Computed values

- Sr-La-Pd compound Sr3LaPd4 (P4/mmm, No. 123), Sr_i^× defect, 32-atom cell: r2SCAN maximum host-atom displacement 1.390 Å
- lanthanum manganese platinum arsenide (La2MnPt3As4) (P-4m2, No. 115), V_As^× defect (site 3 of 3), 30-atom cell, from the pure elements: PBEsol (remark: not the ground state) defect formation enthalpy ΔHf 2.56 eV
- TaNb3C2N2 (P-6m2), neutral O interstitial, 32-atom cell: BEEF-vdW electronic density of states near the Fermi level (within about 0.4 eV) 0.353 states/eV per atom
- La-Au-In-Ga compound LaAuInGa2, (100)-oriented film, about 9 Å thick ({100} on the underlying tetragonal axes), with Al for the outermost Ga: PBEsol electronic density of states near the Fermi level (within about 0.2 eV) 0.674 states/eV per atom
- Mg-In-Ga compound Mg4In4Ga (Cm, No. 8): LDA (remark: doubtful: it includes the strain energy of another functional's geometry) energy relative to the composition-weighted average of Mg8Ga and In8Ga in their I4/mmm forms -87.49 meV per atom
- HgZn2Se2Te (P3m1), (11-20) surface, 8.4 Å film: HISS electron affinity (EA) 3.92 eV
- CuZr2Sb3 (P-4m2): PBEsol electronic density of states near the Fermi level (within about 0.4 eV) 0.563 states/eV per atom
- strontium cerium oxide (Sr2CeO4) (Pbam, No. 55), (100) facet, 12.1 Å film: r2SCAN ionisation energy 5.19 eV